{"formula": "the gas-phase dissociative ionization e⁻ + SnH(CF3) → Sn(CF3)⁺ + H + 2 e⁻", "xc": "CCSD(T)//ωB97X-D3(BJ)", "remark": "not checked against measurements", "Eth (thermochemical, 0 K) [eV]": 10.32}
{"formula": "HfO2 (polar orthorhombic, Pca2_1) co-doped with La on 3.12% and Sc on 3.12% of cation sites, with charge-compensating vacancies on 1.56% of the O sublattice", "case": "fully relaxed, single Hf30LaScO63 SQS", "xc": "DFT (PBEsol)", "⟨ε^S⟩, static relative permittivity": 22.8, "long-axis (a) static dielectric constant, strain-clamped": 20.6, "b-axis static k value at fixed strain": 24.3, "static dielectric tensor component ε33 at fixed strain, with 3 along the polar axis c": 23.5}